First-principles data

r²SCAN with HSE06 band edges predicts that interstitial Pb in Pb5O4(SO4) (space group P21/c) (remark: further charges may be stable) has a trap level E$_t$ − E$_v$ (+2/0) of 2.41 eV and a trap depth E$_c$ − E$_t$ (+2/0) of 1.04 eV.
HSE06 predicts that a Se atom occupying a P lattice site in MgP$_4$ (space group P2$_1$/c) (4e Wyckoff site, (x, y, z) = (0.25, 0.21, 0.75)) has a trap level E$_t$ − E$_v$ (+1/0) of 1.14 eV and a trap depth E$_c$ − E$_t$ (+1/0) of 0.06 eV.
HSE06 predicts that Mg on Sc's site in ScInS3 (space group Cmc21) has a trap level E$_t$ − E$_v$ (+1/-1) of 0.30 eV and a trap depth E$_c$ − E$_t$ (+1/-1) of 2.38 eV.
HSE06 predicts that a Mg atom occupying an Y lattice site in SrY$_2$O$_4$ (space group Pnma) (Wyckoff 4c, x = 0.08, y = 0.25, z = 0.39) has a trap level E$_t$ − E$_v$ (+1/-1) of 0.97 eV and a trap depth E$_c$ − E$_t$ (+1/-1) of 4.37 eV.
r²SCAN+rVV10 with HSE06 band edges predicts that a Se-on-In antisite defect in In$_2$Se$_2$S (space group C2/m) (site multiplicity 4, Wyckoff letter i, coordinates 0.12, 0, 0.44) (remark: The perfect crystal gains by a distortion that a defect or a carrier set off in another calculation, so it is probably unstable at 0 K, and these numbers are for the undistorted form) has a trap level E$_t$ − E$_v$ (+1/0) of 0.98 eV, a trap depth E$_c$ − E$_t$ (+1/0) of 1.01 eV, a trap level E$_t$ − E$_v$ (0/-1) of 1.17 eV and a trap depth E$_c$ − E$_t$ (0/-1) of 0.82 eV.
r²SCAN with HSE06 band edges predicts that a Dy atom occupying a La lattice site in X1-La$_2$SiO$_5$ (4e Wyckoff site, (x, y, z) = (0.01, 0.12, 0.23)) (remark: further charges may be stable; 4f levels left out) has a trap level E$_t$ − E$_v$ (+1/0) of 0.83 eV and a trap depth E$_c$ − E$_t$ (+1/0) of 5.41 eV.
DD-RSH-CAM predicts that a Ga-on-Y antisite defect in yttrium gallium garnet (Y$_3$Ga$_5$O$_{12}$) has a trap level E$_t$ − E$_v$ (+2/+1) of 1.51 eV, a trap depth E$_c$ − E$_t$ (+2/+1) of 5.29 eV, a trap level E$_t$ − E$_v$ (+1/0) of 1.92 eV, a trap depth E$_c$ − E$_t$ (+1/0) of 4.88 eV, a trap level E$_t$ − E$_v$ (0/-2) of 5.74 eV and a trap depth E$_c$ − E$_t$ (0/-2) of 1.06 eV.
HSE06 gives a Ca-on-Pd antisite defect in Ca$_2$PdO$_4$ (space group Pbam) (remark: further charges may be stable) a trap level E$_t$ − E$_v$ (-1/-2) of 0.82 eV and a trap depth E$_c$ − E$_t$ (-1/-2) of 1.62 eV.
r²SCAN with HSE06 band edges gives a Sr-on-Mg antisite defect in SrMg$_2$S$_3$ (space group P$\bar{3}$m1) a trap level E$_t$ − E$_v$ (+1/0) of 0.17 eV and a trap depth E$_c$ − E$_t$ (+1/0) of 3.37 eV.
HSE06 predicts that an As atom occupying a Se lattice site in monoclinic InSe has a trap level E$_t$ − E$_v$ (+1/-1) of 0.37 eV and a trap depth E$_c$ − E$_t$ (+1/-1) of 1.21 eV.
r²SCAN with HSE06 band edges gives a Li atom occupying a Be lattice site in BeSnP$_2$ (space group I$\bar{4}$2d) a trap level E$_t$ − E$_v$ (0/-1) of 0.04 eV and a trap depth E$_c$ − E$_t$ (0/-1) of 1.60 eV.
r²SCAN with HSE06 band edges gives the H interstitial in AgGaSiS$_4$ (space group I$\bar{4}$) a trap level E$_t$ − E$_v$ (+1/-1) of 2.20 eV and a trap depth E$_c$ − E$_t$ (+1/-1) of 1.36 eV.
r²SCAN with HSE06 band edges predicts that interstitial O in Ca2BiO2(AsO4) (space group Cmc21) (remark: further charges may be stable) has a trap level E$_t$ − E$_v$ (+1/0) of 0.63 eV, a trap depth E$_c$ − E$_t$ (+1/0) of 3.90 eV, a trap level E$_t$ − E$_v$ (0/-2) of 1.71 eV and a trap depth E$_c$ − E$_t$ (0/-2) of 2.81 eV.
HSE06 predicts that the Pb self-interstitial in PbTi$_2$O$_6$ (space group C2/m) (remark: further charges may be stable) has a trap level E$_t$ − E$_v$ (+1/0) of 2.22 eV and a trap depth E$_c$ − E$_t$ (+1/0) of 0.00 eV.
r²SCAN with HSE06 band edges gives a Zn-on-La antisite defect in LaZn$_3$As$_3$ (space group Pnma) a trap level E$_t$ − E$_v$ (0/-1) of 0.01 eV and a trap depth E$_c$ − E$_t$ (0/-1) of 0.44 eV.
r²SCAN with HSE06 band edges gives a S-on-In antisite defect in normal spinel MgIn$_2$S$_4$ (remark: further charges may be stable) a trap level E$_t$ − E$_v$ (+1/0) of 1.27 eV, a trap depth E$_c$ − E$_t$ (+1/0) of 1.48 eV, a trap level E$_t$ − E$_v$ (0/-1) of 1.84 eV, a trap depth E$_c$ − E$_t$ (0/-1) of 0.91 eV, a trap level E$_t$ − E$_v$ (-1/-3) of 2.26 eV and a trap depth E$_c$ − E$_t$ (-1/-3) of 0.49 eV.